Compound & Symmetry & System & Method & Remark & Result \\
\hline
five-coordinate site of ScF3(100) & - & reaction Sc* + 3 F* + 2 SiBr4(g) → Sc vacancy + ScFBr2(g) + 2 SiFBr3(g) at a top Sc atom (originally bonded to 5 F), 1.62 nm² cell & rev-vdW-DF2//r2SCAN+rVV10 & r2SCAN+rVV10 missed its lab check on which materials etch; the vacancy's form may be peculiar to r2SCAN+rVV10 & overall reaction energy per atom removed 4.38 eV \\
α-AlF3(01-12) with a single AlF3 ad-unit & - & reaction Al(HCOO)2* + F* → AlF(HCOO)2(g) at the added Al atom (originally bonded to 5 F), 1.92 nm² cell & r2SCAN+rVV10 & not checked against measurements & desorption energy of the etch product 4.37 eV \\
decomposition of chemisorbed or physisorbed Ti(NH2)Br to surface-bound Ti(NH2) and Br on N/Ti-terminated TiN(100) & - & - & RPBE//rev-vdW-DF2 & this method puts whole depositions too far uphill & reaction energy (each species adsorbed separately) 1.43 eV \\
e + Si5H12 → SiH3 + Si(SiH3)3+ + 2e (dissociative ionization, gas phase) & - & - & CCSD(T)//ωB97X-D3(BJ) & not checked against measurements & thermochemical threshold energy at 0 K 10.38 eV \\
amorphous SiO2 with 4.1 OH per nm² & - & tetrakis(dimethylamido)titanium adsorbed on a full inhibitor layer of bis(dimethylamino)dimethylsilane (bound by SiMe2(NMe2)2 + H* → SiC4H12N* + C2H7N; 2.1 per nm²), 1.45 nm² cell, gas at 10 Pa & transition-state theory on r2SCAN+rVV10 & not checked against measurements; one patch of a glass that a learned potential made; the slab has a lower form; with estimated vibrations & log10 of the equilibrium fractional coverage by the intact molecule, ignoring reactions (250 °C) -8.9 \\
H-precovered GaN(0001), reaction site excepted & - & reaction C2H5* → C2H5(g) (desorption of a radical) at a surface Ga atom, H on three top atoms in four, a neighbouring Ga bears H, 1.05 nm² cell & RPBE//r2SCAN+rVV10 & not checked against measurements & desorption energy 2.39 eV \\
elementary step CNH* + * → NH* + C* on Mo(111) & - & - & harmonic transition-state theory on optB88-vdW//rev-vdW-DF2 & the same calculation in rev-vdW-DF2 missed its lab check on barriers & log10 of the forward rate constant in s⁻¹ (200 °C) 7.3; log10 of the forward rate constant in s⁻¹ (300 °C) 8.3; log10 of the forward rate constant in s⁻¹ (400 °C) 9.0; log10 of the backward rate constant in s⁻¹ (300 °C, per site at unit coverages) 4.2 \\
gas-phase reaction Mo(C2Me2)(CO)5 → Mo(C2Me2)(CO)4 + CO & - & C2Me2: 2-butyne & a collision-limit estimate on r2SCAN-D4//PBE0-D3(BJ) & not checked against measurements & log10 of an upper bound on the high-pressure rate constant in s⁻¹ (200 °C) 6.0; log10 of an upper bound on the high-pressure rate constant in s⁻¹ (300 °C) 7.9; log10 of an upper bound on the high-pressure rate constant in s⁻¹ (400 °C) 9.3 \\
hydroxylated MgO(111), with 13.1 bridging OH per nm² & - & band of the O-H stretch of OH bonded to three Mg (12 modes per cell), 0.9 nm² cell & r2SCAN+rVV10 & - & mean length of the stretching bonds 0.954 Å; Cartesian force constant between the bond's two atoms (along the bond) 52.6 eV/Å² \\
the (10-18)[1-210] symmetric tilt grain boundary in hcp Ru & - & - & r2SCAN & not checked against measurements; the cut leaves faces that lie above the crystal's plain ones & work of separation 4.91 J/m² \\
HCl attack on a Ge(OGeH3)(OH)2-OGeH3 cluster representing GeO2 with Ge–O bond rupture in aqueous medium & - & 3 further explicit waters, etchant at 1 mol/L, its parts already together, associative path & ωB97M-V/SMD//B3LYP-D4 & this method missed its lab check; the change with temperature is unreliable & Gibbs energy barrier at 80 °C (largest rise from the reactants or any minimum reached first) 29.5 kJ/mol; log10 of the Eyring rate per bond in s⁻¹ (80 °C, 1 mol/L of preassociated etchant) 8.5 \\
rock salt Al0.75Sc0.25N with Gd on 4.17% of the cation sites & - & stress-free, one quasi-random Al34Sc12Gd2N48 cell & r2SCAN & the same calculation in r2SCAN+rVV10 missed its lab check & energy relative to the wurtzite phase 262.6 meV per formula unit \\
aqueous-phase reaction between HBr and In(OH)2(AsH2)(H2O) forming AsH3 and InBr(OH)2(H2O) & - & undissociated molecules at 1 mol/L in pure water, no explicit solvent & ωB97M-V/SMD//B3LYP-D4 & checked against only a few measurements & Gibbs energy of reaction at 25 °C -63.1 kJ/mol; electronic energy of reaction -60.9 kJ/mol \\
Li2Pt & P6/mmm, No. 191 & - & r2SCAN (VASP) & not checked against measurements; the lattice has imaginary phonons at 295 K in one or more functionals & ballistic conductance per area (across the (0001) plane) 0.872 ×10¹⁵ S/m²; ballistic conductance per area (across the (10-10) plane) 0.324 ×10¹⁵ S/m²; ballistic conductance per area (across the (11-20) plane) 0.317 ×10¹⁵ S/m²; ballistic conductance per area (across the (10-11) plane) 0.725 ×10¹⁵ S/m²; ballistic conductance per area (mean over all planes) 0.563 ×10¹⁵ S/m² \\
the gas-phase dissociative electron attachment e⁻ + GeH2(OH) → GeH(OH) + H⁻ & - & - & r2SCAN-D4//ωB97X-D3(BJ) & not checked against measurements & thermochemical threshold energy at 0 K 1.25 eV \\
splitting of chemisorbed TiBr3 into adsorbed TiBr2 and a bromine adatom on Si-terminated C54-type TiSi2(111) & - & - & harmonic transition-state theory on rev-vdW-DF2 & this method missed its lab check on barriers & log10 of the forward rate constant in s⁻¹ (200 °C) 10.8; log10 of the forward rate constant in s⁻¹ (300 °C) 11.0; log10 of the forward rate constant in s⁻¹ (400 °C) 11.2; log10 of the backward rate constant in s⁻¹ (300 °C, per site at unit coverages) 10.7 \\
polar dissociation of an isolated Ni(C2H4)(CO) molecule to Ni(C2H4)⁻ and CO⁺ by electron impact & - & - & PBE0-D3(BJ)//ωB97X-D3(BJ) & not checked against measurements; the double hybrid and the other functionals disagree & thermochemical threshold energy at 0 K 15.76 eV \\
monoclinic (P21/c) ZrO2 with Ba on 3.12% of the cation sites and compensating vacancies on 1.56% of the O sites & - & clamped to the polar phase's (111) plane at +2% biaxial strain, in its own lowest orientation, one quasi-random Zr31BaO63 cell & PBEsol & not checked against measurements & shortest edge of the pseudocubic cell 4.972 Å; middle edge of the pseudocubic cell 5.144 Å; longest edge of the pseudocubic cell 5.343 Å \\
HfO2 (Pca2₁) & - & (111) film at -1% biaxial strain, uniform polarization reversal with oxygen crossing the cation planes, through Pbcm & r2SCAN+rVV10 & this method missed its lab check; real films switch at far lower fields & intrinsic coercive field from the path's steepest slope (forward) 17.3 MV/cm; intrinsic coercive field from the path's steepest slope (backward) 17.2 MV/cm \\
amorphous In-Ga-Zn oxide (In:Ga:Zn = 1:3:6) & - & O atom (bonded to 1 Ga and 3 Zn; 3.17 Å from the defect) at an O vacancy holding two H (charge +2; as one H on metal and a hydroxyl; the missing O was bonded to 1 Ga and 3 Zn; nearest metals Ga at 1.8 Å, Zn at 2.1 Å, Zn at 2.3 Å, Zn at 2.8 Å and Zn at 3.3 Å) & r2SCAN & not checked against measurements; a learned potential made the glass; the structure isn't a minimum in HSE06; without the cell's charged background, about 0.2 eV higher per unit of positive charge; with the core hole its sign may differ & initial-state O 1s binding-energy shift (relative to its element's mean in the defect-free film) 0.59 eV; initial-state O 1s binding-energy shift (relative to the same atom without the defect) 0.46 eV \\
Al2O3(0001) (α phase, clean surface) & - & ordered monolayer of the carboxylic acid C12H24O2 (R-COOH → RCOO* + H*, R = undecyl, H* on a surface anion) & optB88-vdW on rev-vdW-DF2 geometries & this kind of calculation missed its lab check & packing density with the lowest energy per molecule (out of 2.56, 3.41 and 5.11) 3.41 molecules/nm² \\
initially bare monoclinic ZrO2(-111), after replacing 6.8 O per nm² by 2 Br each & - & reaction O(surface) + 2 HBr(g) → 2 Br(surface) + H2O(g), 1.33 nm² cell & r2SCAN+rVV10 & not checked against measurements; a rebuilt layer, which a real surface needn't reach & mean reaction energy (from zero up to this coverage) -0.74 eV; mean reaction energy (from 5.3 per nm² up to this coverage) 0.33 eV \\
Ni2Al3 & P-3m1, No. 164 & off-center F on the Al site, the 1a Al site & RPBE & not checked against measurements & formation energy relative to that of F's most stable site (extreme Ni-rich limit, where a native defect costs no energy) 2.32 eV; formation energy relative to that of F's most stable site (extreme Al-rich limit, where a native defect costs no energy) 3.81 eV; formation energy relative to that of F's most stable site (chemical potentials midway between their two extremes) 3.06 eV \\
tetragonal (P42/nmc) ZrO2 with La on 6.25% of the cation sites and Nb on 6.25% of the cation sites & - & clamped to the polar phase's (001) plane at -2% biaxial strain, in its own lowest orientation, one quasi-random Zr28La2Nb2O64 cell & PBEsol & not checked against measurements & shortest edge of the pseudocubic cell 4.985 Å; middle edge of the pseudocubic cell 5.172 Å; longest edge of the pseudocubic cell 5.209 Å \\